First-principles data

| crystal | space group | case | method | remark | result |
|---|---|---|---|---|---|
| CdHgTe2 | P3m1 | neutral Te vacancy (next to 3 Cd and 1 Hg), 36-atom cell, from the pure elements | r2SCAN+rVV10 | doubtful: it includes the strain energy of another functional's geometry | formation energy 1.87 eV |
| Ti3CN2 | P-3m1 | (10-10) surface, 7.8 Å film | PBEsol | - | work function 3.90 eV |
| CoCu | C2/m | - | AM05 | - | net magnetic moment 0.76 μB per atom |
| BiSbTe3 | - | neutral Te vacancy (next to 2 Bi and 1 Sb) in a sheet, relative to the pure elements, supercell of 20 atoms | PET-MAD-S 1.6 (machine-learned potential) | - | formation energy 1.44 eV |
| Cu2NiSn | Ama2 | (100) surface, 4.3 Å film | PBE | - | work function 4.49 eV |
| PbSnSeTe(11-20) | R3m | d_slab = 8.9 Å | PBE | - | mean distance to the nearest neighbour 2.871 Å; distance between the film's outermost nuclei 6.947 Å; shortest distance between two atoms 2.779 Å |
| SrIr2 | Fd-3m | Cu substituting for Ir, 1 in 16 | MACE-MPA-0 (machine-learned potential) | - | substitution energy -0.14 eV |
| Ga3AsSb2(11-20) | P3m1 | d_slab = 8.5 Å | PBE+D3 | - | ionization potential 4.61 eV |
| Ba2SbVO6 | Pm | - | revPBE | - | net magnetic moment 0.07 μB per atom |
| HfTaNbC3 | Imm2 | (010) surface, 4.5 Å film | PBEsol | - | surface energy 2.02 J/m² |
| SnGe4Se2Te3 | Cm | (010) surface, 6.2 Å film | PBE | - | ionization potential 4.64 eV |
| GeSi11 | P3m1 | Sb substitutional on Ge, 1/4 substitution | PBEsol | - | substitution energy 0.90 eV |
| FeB-type LaSi | Pnma | (010) surface, 8.0 Å film | r2SCAN | - | density of states within about 0.2 eV of the Fermi level 0.644 states/eV per atom |
| α-silver difluoride | Pbca | - | r2SCAN+D3(BJ) | - | density of states within about 0.4 eV of the Fermi level 0.523 states/eV per atom |
| NbCrP(001) | Pnma | d_slab = 3.7 Å | PBE | - | mean distance to the nearest neighbour 2.403 Å; distance between the film's outermost nuclei 2.438 Å; shortest distance between two atoms 2.266 Å |
| CuSnO2 | P4mm | free-standing 2D crystal, 2-layer stack | PBE+D3(BJ) | doubtful | density of states within about 0.2 eV of the Fermi level 0.307 states/eV per atom |